{"compound": "HfZr3N4 (110)", "space_group": "No. 123", "system": "9.1 Å film", "method": "r2SCAN", "density of states within about 0.2 eV of the Fermi level [states/eV per atom]": 0.423}
{"compound": "rock-salt TaC", "system": "Y substituting for Ta, 1 in 16", "method": "PBEsol", "density of states within about 0.4 eV of the Fermi level [states/eV per atom]": 0.322}